Calculations on a Cl atom (in Cl2H2MoO2; bonded to Mo; accepting 2 H bonds from O) of the adsorbed product of the step O-MoCl3(OH)* + H2O → O-MoCl2(OH)2* + HCl (earlier: MoCl5 binds at O-H and loses Cl as HCl, then H2O replaces the grafted group's Cl with OH, releasing HCl) on low-cristobalite SiO2 (101) facet terminated by single silanols at 4.9/nm² (surface concentration Γ = 0.61 nm⁻²) with r2SCAN ΔSCF on r2SCAN+rVV10 geometries (remark: its lab check passed, but had no case like this; the product may have lower forms) yield a Cl 2p3/2 binding energy (referenced to the vacuum level of the adsorbate-free surface, calibrated to one measured line) of 204.60 eV.